[HSE06] W3Zn2CdIn6 [Fmmm], on the lattice of W3Zn2CdAl6: electronic density of states near the Fermi level (within about 0.4 eV) = 0.082 states/eV per atom
[r²SCAN] CdY2Ag [P4/mmm], -2.4% biaxial strain in the (001) plane: length of lattice vector a = 3.576 angstrom, cell length c = 7.715 angstrom, ρ_calc = 6.700 g cm⁻³, nearest-neighbor distance averaged over all atoms = 3.154 angstrom, d_min(Ag–first shell) = 3.126 angstrom, d_max from Ag to its first coordination shell = 3.126 angstrom
[SG4] Ta2TiC3 [Immm]: E_form = -0.81 eV/atom
[PET-OMAD-S (machine-learned potential)] TaZrWMo [F-43m]: longitudinal acoustic velocity (polycrystalline average) = 4.123 km/s, S-wave velocity of the polycrystalline material = 1.598 km/s, elastic Debye temperature θ_D = 209.2 K
[AM05] CrPb3SeTe3 [R3m] (remark: doubtful: it includes the strain energy of another functional's geometry): E_form = -0.24 eV/atom
[PBEsol] Ti3AuN [Pm-3m], +3% biaxial strain in the (001) plane, other dimensions held: electronic density of states near the Fermi level (within about 0.2 eV) = 0.937 states/eV per atom, spin polarisation near the Fermi level = 24.07 %, maximum spin magnetic moment on a single atom = 0.192 Bohr magnetons, E_strain = 31.54 meV per atom, direction-averaged in-plane stress σ_ip (positive for tension) = 11.69 GPa
[r²SCAN] Ni2PdO4 [Cmmm] (remark: not the ground state; doubtful: two programs disagree under PBEsol): E_form = -0.83 eV/atom
[r²SCAN] LuCuGe [P63mc]: ρ_calc = 9.763 g cm⁻³, nearest-neighbor distance averaged over all atoms = 2.588 angstrom, length of lattice vector a = 4.198 angstrom, cell length c = 6.934 angstrom, Ge-site bond length averaged over the 10 nearest neighbours = 2.829 angstrom
[WC] AgGaGeSe4 [I-4], +2.4% uniaxial strain along [100]: E_strain = 1.319 meV per atom, axial stress under uniaxial loading (tensile positive) = 0.788 GPa
[Stillinger-Weber (force field)] ordered HgSe0.75Te0.25 [R3m], -2.4% biaxial strain in the (11-20) plane: volume per atom = 28.7 Å³ per atom
[PBEsol] Sr6SnO8 [Fm-3m]: static k value = 13.2
[PET-OMAD-S (machine-learned potential)] Hf2SnTe3H6 [Cm] (remark: without LO-TO splitting): highest phonon wavenumber at q = 0 (without LO–TO splitting) = 1214 cm-1